Computed values

Pb3SnTi2O9 in P4/mmm by PBEsol (remark: doubtful) → reciprocal of the direction-averaged inverse hole effective mass 0.464 mₑ
Al3As2Sb in P3m1, +1% biaxial strain in the (10-10) plane by r²SCAN+rVV10 → reciprocal of the direction-averaged inverse hole effective mass 0.253 mₑ, energy difference ΔE with respect to the unstrained lattice 2.117 meV per atom, mean in-plane stress (negative in compression) 1.377 GPa
TiO2 in I41/amd, on the lattice of HfO2 by GLLB-SC → reciprocal of the direction-averaged inverse hole effective mass 1.274 mₑ [lab value: unstrained TiO2 (anatase, I41/amd): hole mass = 0.8 m_e (298 K)]
hafnium titanate (HfTiO4) in I41md, +2.25% biaxial strain in the (001) plane by LDA → reciprocal of the direction-averaged inverse hole effective mass 4.192 mₑ, energy difference ΔE with respect to the unstrained lattice 13.49 meV per atom, mean in-plane stress (negative in compression) 8.349 GPa
MgCaO2 in R-3m, +1% biaxial strain in the (11-20) plane by PBEsol → reciprocal of the direction-averaged inverse hole effective mass 0.858 mₑ, energy difference ΔE with respect to the unstrained lattice 1.759 meV per atom, mean in-plane stress (negative in compression) 2.711 GPa
SnSi5Ge6 in C2, +1% uniaxial strain along [010] by PBE → reciprocal of the direction-averaged inverse hole effective mass 0.097 mₑ, energy difference ΔE with respect to the unstrained lattice 0.704 meV per atom, uniaxial stress (tension positive) 0.976 GPa
Mg2ZrO4 in Imma, +3% uniaxial strain along [010] by PBEsol (remark: doubtful) → reciprocal of the direction-averaged inverse hole effective mass 1.264 mₑ
GaBP2 in P-4m2 by PBE → reciprocal of the direction-averaged inverse hole effective mass 0.241 mₑ
Ba3ZrSn2O9 in P4/mmm by PBEsol (remark: doubtful) → reciprocal of the direction-averaged inverse hole effective mass 1.830 mₑ
NaTaSO2 in P4/mmm, +2% biaxial strain in the (110) plane by r2SCAN (remark: doubtful) → reciprocal of the direction-averaged inverse hole effective mass 0.511 mₑ
Ag2HCl in R-3m by PBEsol (remark: doubtful: the gap is so narrow that the bands may be inverted) → reciprocal of the direction-averaged inverse hole effective mass 0.060 mₑ
Se5Te in C2 by PBE+rVV10L → reciprocal of the direction-averaged inverse hole effective mass 0.182 mₑ
InGaO3 in Cm, -2% uniaxial strain along [010] by PBEsol (remark: doubtful) → reciprocal of the direction-averaged inverse hole effective mass 1.838 mₑ
PbHgSSe in R3m by PBE → reciprocal of the direction-averaged inverse hole effective mass 0.562 mₑ, C11 45.10 GPa, C12 32.16 GPa, C13 21.09 GPa, C33 34.50 GPa
H2S in P42nm by PBEsol+D3(BJ) → reciprocal of the direction-averaged inverse hole effective mass 0.722 mₑ
rosiaite-type calcium metaantimonate, +2.4% biaxial strain in the (10-10) plane by PBEsol → reciprocal of the direction-averaged inverse hole effective mass 3.507 mₑ, energy difference ΔE with respect to the unstrained lattice 7.845 meV per atom, mean in-plane stress (negative in compression) 3.876 GPa
Li2TaNbO6 in R3, +0.8% biaxial strain in the (0001) plane by LDA → reciprocal of the direction-averaged inverse hole effective mass 2.598 mₑ, energy difference ΔE with respect to the unstrained lattice 0.774 meV per atom, mean in-plane stress (negative in compression) 1.940 GPa
PbSnPSb in R3m by RPBE → reciprocal of the direction-averaged inverse hole effective mass 0.275 mₑ
AlBN2 in Pmma, at 1.5 GPa by LDA (remark: doubtful) → reciprocal of the direction-averaged inverse hole effective mass 1.982 mₑ
Sr2TiSnO6 in P4mm, +2.25% biaxial strain in the (001) plane, other dimensions held by LDA (remark: doubtful) → reciprocal of the direction-averaged inverse hole effective mass 1.115 mₑ
pyrochlore cadmium pyroantimonate, +2% uniaxial strain along [001] by PBEsol (remark: doubtful: the differences between the cells may be largely numerical noise or rounding) → reciprocal of the direction-averaged inverse hole effective mass 2.696 mₑ
TaNbSb2O10 in Pm, -1.5% biaxial strain in the (100) plane by PBEsol → reciprocal of the direction-averaged inverse hole effective mass 1.925 mₑ, energy difference ΔE with respect to the unstrained lattice 7.939 meV per atom, mean in-plane stress (negative in compression) -5.710 GPa
BiTaC2 in R3m by PBE+D3(BJ) → reciprocal of the direction-averaged inverse hole effective mass 0.684 mₑ
CaCdF4 in P4/mmm, +1.6% biaxial strain in the (100) plane, other dimensions held by revPBE → reciprocal of the direction-averaged inverse hole effective mass 2.079 mₑ